Formula & Symmetry & Method & Bulk modulus B$_0$ [GPa] \\
\hline
Ba5SSe4 & Immm & MACE-MPA-0 (machine-learned potential) & 42 \\